DFT results

An O atom (in C3H9O3Si; bonded to C and Si; accepting an H bond from O) of the adsorbed product of the step O-H* + SiPh(OMe)3 → O-Si(OMe)3* + C6H6 on amorphous SiO2 with a surface OH density of 4.1 nm⁻² (adsorbed at an areal density of 0.69/nm²) was studied in HSE06 ΔSCF on r²SCAN+rVV10 geometries (remark: its lab check passed, but had no case like this; one small patch, and a learned potential made the glass; the surface is metastable, as it has a lower form; the product may have lower forms), where its EB(O 1s) (adsorbate-free surface E_vac = 0, calibrated to one experimental line) equals 538.52 eV and its O 1s binding energy shift relative to the substrate peak equals 0.35 eV.
the gas-phase dissociative ionization e⁻ + SbH2(iPr) → SbH2⁺ + iPr + 2 e⁻ was studied in CCSD(T)//ωB97X-D3(BJ) (remark: not checked against measurements), where its Eth (thermochemical, 0 K) equals 10.73 eV.
Within r2SCAN, Sn diffusing interstitially in TiAlN2 in I4_1/amd (ordered phase of the alloy) is found to have a Bader charge of Sn in the lowest-energy configuration of 2.23 e, a local magnetic moment on Sn in the most stable configuration of 0.0 μB, a relaxation volume Ω_rel of the lowest-energy state of 29.5 Å³ and a nearest tin-nitrogen separation in the lowest-energy state of 2.08 angstrom.
Within B2GP-PLYP-D3(BJ)//ωB97X-D3(BJ), the Br-loss channel forming GaBrI⁻ in DEA to gaseous GaBr2I (remark: not checked against measurements) is found to have an Eth (thermochemical, 0 K) of 0.36 eV.
In-N bond breaking by H3PO4(aq) in InN modeled as an In(OH)2(H2O)-NHIn(OH)2(H2O) cluster (3 added explicit waters, c(etchant) = 1 mol/L, via initial addition of the new group to the metal) was studied in ωB97M-V/C-PCM//B3LYP-D4 (remark: this method missed its lab check; includes the metal's uptake of water; the metal may hold too few waters; forms with a further bridge, which can be much lower, were left out), where its Gibbs free energy of the product complex relative to the separated reactants at 25 °C equals -60.7 kJ/mol.
Within scalar-relativistic LDA, a two-atom system of uncharged P and Hf in free space (lowest state found, E(AB) − E(A) − E(B)) (remark: not checked against measurements; lacks spin-orbit coupling, which matters here) is found to have an interaction energy at a separation of 0.9 Å of 186.7 eV, an interaction energy at a separation of 1 Å of 116.7 eV, an interaction energy at a separation of 1.1 Å of 73.03 eV, an interaction energy at a separation of 1.2 Å of 45.92 eV, an interaction energy at a separation of 1.3 Å of 28.81 eV and an interaction energy at a separation of 1.4 Å of 17.21 eV.
The (211) surface of NiSi2 in Fm-3m was studied in RPBE//rev-vdW-DF2 (remark: not checked against measurements), where its surface energy equals 1.09 J/m2.
Al_Si in sinoite (Si2N2O) (charge +1, spin 1, about C1 symmetry, nucleus: Al with 1 O at 1.67 Å and 3 N at 1.79 to 1.90 Å, part of the defect, 1.88 Å from the atom with the most spin) was studied in HSE06, where its ∫(ρ↑ − ρ↓) dV over the atom's Voronoi cell equals -0.008 electrons, its site-projected net spin of s character (PAW sphere) equals -0.005 electrons, its site-projected net spin of p character (PAW sphere) equals -0.011 electrons and its d-projected spin magnetization within the atom's PAW sphere equals 0.002 electrons.
An In atom (with a share of the trapped electrons; neighbours O at 2.12, 2.14, 2.22, 2.31 and 2.52 Å; nearest metal Ga at 2.60 Å; 4.31 Å from the defect) at interstitial H (charge -1; as a hydroxyl; nearest metals Ga at 2.4 Å, In at 2.5 Å, Ga at 2.8 Å, Ga at 2.9 Å and In at 3.0 Å) in a-In–Ga–Zn–O with cation ratio In:Ga:Zn = 1:2:1 was studied in r2SCAN (remark: not checked against measurements; a learned potential made the glass; it may ionize in a larger cell; metals trap two of the electrons, and in HSE06 such forms are almost never as stable as charge +1; includes a lasting rearrangement of the glass; without the cell's charged background, about 0.2 eV higher per unit of positive charge; with the core hole its sign may differ), where its initial-state In 1s core-level binding energy shift relative to the In average in the defect-free film equals -0.35 eV and its initial-state In 1s core-level binding energy shift relative to the same atom in the defect-free structure equals -0.32 eV.
Within LAK on r²SCAN geometries, an In atom (neighbours O at 2.04, 2.07, 2.11, 2.15 and 2.34 Å; nearest metal Ga at 3.25 Å; 5.06 Å from the defect) at an O vacancy (charge +1; the missing O was bonded to 1 In and 2 Zn; nearest metals In at 2.0 Å, Zn at 2.0 Å, Zn at 2.5 Å, In at 3.4 Å and In at 3.4 Å) in a-In–Ga–Zn–O with cation ratio In:Ga:Zn = 1:3:2 (remark: a learned potential made the glass; this form is never the stable one in HSE06) is found to have a spin-up minus spin-down s-electron count in the atomic PAW sphere of 0.001 electrons, a spin-up minus spin-down p occupancy of the atom's PAW sphere of 0.000 electrons and a local d spin magnetization in the PAW sphere of 0.000 electrons.
Within optB86b-vdW, the HfS2 (top)/ZrS2 (bottom) bilayer with antiparallel alignment and AbC BaC stacking (site order bottom to top, uppercase = anion, coherently strained layers) (remark: not checked against measurements; sensitive to the choice of valence shells) is found to have an energy measured from that of the AbC AcB stacking sequence of 2.33 meV per unit cell and a vertical separation between the closest atomic planes of neighboring layers of 3.017 angstrom.
The reaction O-H* + Mo(NtBu)2(NMe2)2 → O-Mo(NtBu)(NHtBu)(NMe2)2* (Mo(NtBu)2(NMe2)2 = bis(tert-butylimido)bis(dimethylamido)molybdenum) on OH-covered Cu2O(100) (5.6 bridging OH per nm²), a model for native Cu oxide (slab cell with a surface area of 1.43 nm²) was studied in r²SCAN+rVV10 (remark: not checked against measurements), where its energy of the adsorbed products relative to the separated reactants equals -1.68 eV.
interstitial F at the Σ3 (112)[1-10] symmetric tilt grain boundary in fluorite CoSi2 (0.96 solute atoms per nm²) was studied in r2SCAN (remark: not checked against measurements), where its E_seg at the most stable site vs. the same site type in bulk CoSi2 (negative if bound) equals -2.56 eV.
Within RPBE, S at the coincidence interface of Rh(111) with β-Si3N4(0001) (one solute atom per 1.56 nm², matched at 25:3 surface cells, rotated by 30°, Si3N4 strained by 2% and 2%) (remark: not checked against measurements; an idealized interface, with no sites tried inside the Si3N4) is found to have an E_seg,min (from a bulk Rh substitutional site, negative if bound) of -1.86 eV.
the reaction CH3C(O)O* + O* → CH2C(O)O* + OH* on the Mo(110) surface was studied in r²SCAN+rVV10//rev-vdW-DF2 (remark: not checked against measurements), where its ΔE_rxn (species adsorbed separately) equals 0.86 eV.
An In atom (neighbours O at 2.02, 2.08, 2.29 and 2.53 Å; nearest metal Zn at 3.23 Å; 2.04 Å from the defect) with the most spin in its sphere at an O vacancy (charge +1; the missing O was bonded to 2 In and 1 Zn; nearest metals In at 2.0 Å, In at 2.1 Å, Zn at 2.1 Å, Ga at 2.9 Å and Zn at 3.4 Å) in amorphous InGaZnO4 (cooled at 3 K/ps) was studied in r2SCAN (remark: a learned potential made the glass; this form is never the stable one in HSE06), where its spin-up minus spin-down s-electron count in the atomic PAW sphere equals 0.107 electrons, its spin-up minus spin-down p occupancy of the atom's PAW sphere equals 0.060 electrons and its local d spin magnetization in the PAW sphere equals 0.002 electrons.
Within ωB97X-D3(BJ), the transition state of the gas-phase ligand exchange SiH2Cl2 + AlI3 → SiHCl2I + AlHI2 (singlet path) is found to have a forming Al–H bond length of 1.61 angstrom and a MBO(Al···H) for the bond being formed of 0.65.
A Zn atom (bonded to 5 O; 2.64 Å from the defect) at interstitial H (charge +1; as a hydroxyl; nearest metals Zn at 2.3 Å, In at 2.6 Å, In at 2.6 Å, Zn at 2.6 Å and In at 3.0 Å) in a-In–Ga–Zn–O with cation ratio In:Ga:Zn = 4:2:3 was studied in r2SCAN (remark: such values missed their lab check; a learned potential made the glass; the structure isn't a minimum in HSE06; includes a lasting rearrangement of the glass), where its QCC C_Q for Zn-67 equals 24.1 MHz and its electric field gradient asymmetry parameter equals 0.32.
Within HSE06 on r²SCAN geometries, an O atom (bonded to 2 In and 1 Ga; 3.47 Å from the defect) at interstitial H (charge -1; as H on metal; nearest metals In at 1.7 Å, In at 3.1 Å, In at 3.2 Å, Ga at 3.4 Å and Ga at 3.5 Å) in a-In–Ga–Zn–O with cation ratio In:Ga:Zn = 2:2:1 (remark: such values missed their lab check; a learned potential made the glass; usually not the lowest form at this charge; includes a lasting rearrangement of the glass) is found to have a ¹⁷O quadrupolar coupling constant C_Q of 5.56 MHz.
the gas-phase dissociative electron attachment e⁻ + PH2(NHtBu) → PH(NHtBu)⁻ + H was studied in PBE0-D3(BJ)//ωB97X-D3(BJ) (remark: not checked against measurements), where its Eth (thermochemical, 0 K) equals 2.44 eV.
Within r²SCAN with semicore states, an O atom (bonded to 1 In and 2 Ga at 1.92 to 2.08 Å) in amorphous ternary oxide containing indium and gallium in a mole ratio of 1 to 5 (quenched structure 2, no defects) (remark: such values missed their lab check; a learned potential made the glass) is found to have a ¹⁷O quadrupolar coupling constant C_Q of 6.03 MHz.
Within RPBE//r²SCAN+rVV10, a neutral Al atom on Ge's site in H-passivated Ge(110) (lateral cell area of 1.36 nm²) (remark: r2SCAN+rVV10 missed its lab check) is found to have a segregation energy from the 6th layer to the outermost layer, negative when segregation is favoured of 0.12 eV, a ΔE_seg from layer 6 to layer 2, negative when the atom prefers layer 2 of 0.06 eV, a segregation energy, 6th atomic layer → 3rd atomic layer (negative = favourable) of 0.03 eV, an E_seg(6→4), negative = favourable of 0.00 eV and a segregation energy from the sixth atomic layer to the top atomic layer, with that site's H gone to the gas as ½ H2 (negative if favourable) of 0.25 eV.
Within transition-state theory with Eckart tunneling on r²SCAN-D4//ωB97X-D3(BJ), the gas-phase conversion of TiCl4 to Ti(NH2NH)Cl3 via protonolysis by N2H4 with release of HCl (remark: the same calculation in ωB97M-V missed its lab check on rates) is found to have a log10 of the high-pressure-limit rate constant (cm³ molecule⁻¹ s⁻¹) at 100 °C of -14.2, a log10 of the high-pressure-limit rate constant (cm³ molecule⁻¹ s⁻¹) at 200 °C of -14.2, a log10 of the high-pressure-limit rate constant (cm³ molecule⁻¹ s⁻¹) at 300 °C of -14.2 and a log10 of the high-pressure-limit rate constant (cm³ molecule⁻¹ s⁻¹) at 400 °C of -14.1.
Within harmonic transition-state theory on r²SCAN+rVV10//rev-vdW-DF2, the reaction CH3CH* + O* → CH3C* + OH* on the W(110) surface (remark: the same calculation in rev-vdW-DF2 missed its lab check on barriers) is found to have a log10(kf/s⁻¹) at 200 °C, per site at unit coverages of 0.9, a log10(kf/s⁻¹) at 300 °C, per site at unit coverages of 3.0, a log10(kf/s⁻¹) at 400 °C, per site at unit coverages of 4.6 and a 300 °C reverse rate constant per site at unit coverages, log10(k/s⁻¹) of 5.1.
The reaction Si-H* + SiH3(NSi2H6) → Si-SiH3* + disilazane (ligand exchange on a hydrogen-ended surface) on (2×1) dimer reconstruction of silicon (100) bearing one chemisorbed hydrogen atom on each dimer atom (lateral cell size 1.18 nm²) was studied in r²SCAN+rVV10 (remark: not checked against measurements), where its forward barrier from the adsorbed state equals 1.67 eV, its ΔE‡ relative to separated reactants equals 1.22 eV, its reverse barrier from the adsorbed products equals 1.28 eV and its overall energy barrier including desorption (largest rise from any state to a subsequent one) equals 1.67 eV.
gaseous AcOMe⁺ (doublet, cation of: methyl acetate) was studied in ωB97X-D3(BJ), where its highest Hirshfeld spin density on any one CH3 group equals 0.10, its lowest Hirshfeld atomic spin density among the O atoms equals 0.03, its maximum Hirshfeld Nα − Nβ on one O atom equals 0.82 and its Hirshfeld atomic spin population of the C with no bonded H neighbors equals 0.04.
a two-atom system of uncharged Co and I in free space (energies in the center-of-mass system, collision at zero impact parameter, lowest state found) was studied in scalar-relativistic PBE0 (remark: not checked against measurements), where its distance of closest approach r0 at E = 1000 eV equals 0.623 angstrom and its distance of closest approach r0 at E = 3000 eV equals 0.4493 angstrom.
the gas-phase ion-pair formation e⁻ + CoS → Co⁺ + S⁻ + e⁻ was studied in B2GP-PLYP-D3(BJ)//ωB97X-D3(BJ) (remark: not checked against measurements), where its Eth (thermochemical, 0 K) equals 8.50 eV.
Within RPBE//rev-vdW-DF2, the reaction Ru(dmbd)(CO)* → Ru(CO)* + dmbd* on Ru(10-11) (dmbd: 2,3-dimethylbutadiene) (remark: close to its periodic image, so may depend on the cell's size; a much lower path may exist; no saddle, and the path may rise further) is found to have a proposed-path barrier height above the adsorbed initial state of 1.09 eV.
Within B3LYP-D4/C-PCM, the first intermediate in the aqueous cleavage of the Si-O bond of SiF2-O in the ring SiF2O(SiH2O)3 (a cluster model of SiO2) by HF (3 further explicit waters, etchant at 1 mol/L, associative path; at this point: adduct) is found to have a Si-O bond distance (bond to the leaving group) of 1.673 angstrom.
Within r2SCAN, a nearest-neighbor Sb_Si–V_Ge pair in zinc-blende Si0.5Ge0.5 (ordered-alloy cell, N↑ − N↓ equivalent to 1 μB with defect charge 0 and 0 μB with defect charge -1) (remark: the same atoms are lower as another defect; may be a broken-symmetry spin state; it has rearranged away from the named sites; a lower electronic state was found; the carrier changes its orbital on the way; one vibration describes it poorly; from an extrapolated curve; such barriers missed their lab check, and real ones can be far lower) is found to have a height of the crossing point above the initial-state minimum in the configuration coordinate diagram, hole capture at q = -1 of 1.36 eV.
Pb_Sn in Zn2SnO4 in P4_122 was studied in DD-RSH-CAM (remark: this charge state isn't settled), where its closest lead–oxygen distance, charge state +2 equals 2.07 angstrom, its Pb dopant offset from the lattice site at q = +2 equals 0.30 angstrom, its closest lead–oxygen distance, charge state +1 equals 2.08 angstrom, its Pb dopant offset from the lattice site at q = +1 equals 0.04 angstrom, its closest lead–oxygen distance, charge state 0 equals 2.09 angstrom and its Pb dopant offset from the lattice site at q = 0 equals 0.04 angstrom.